Formula & Symmetry & Method & Remark & Energy of mixing ΔE_mix (reference states: Al2SiS and In2SiS, both in space group I-42d) [meV atom⁻¹] \\
\hline
InAlSiS & Cc, no. 9 & HSE06 & doubtful: it includes the strain energy of another functional's geometry & -8.886 \\